First-principles data

We ran r²SCAN+D3(BJ)-ATM+SOC on rhombohedral Ta₂NbN₃ (No. 155) and found that its highest zone-centre vibration of the computed cell is 593.8 cm⁻¹ and its energy of mixing from TaN and NbN in the P-6m2 structure is -1.207 meV/atom.
We ran r2SCAN on Mn substituting for Cr in Cr2O3 (R-3c) (1 in 16) and found that its lattice constant a is 4.959 Å, its lattice constant c is 13.67 Å, its mean distance from the doped site to its 6 nearest neighbours is 2.013 Å and its change in volume per atom is 0.243 %.
We ran LDA on the (001) surface plane of orthorhombic W₂MoSi₆ (No. 21) (19.8 Å film) (remark: doubtful: it includes the strain energy of another functional's geometry) and found that its surface energy is 2.30 J/m².
We ran PET-OMAD-S (machine-learned potential) on the (010) surface plane of monoclinic Ga₂Al₃As₃Sb₂ (No. 8) (4.2 Å film) and found that its surface energy is 0.55 J/m².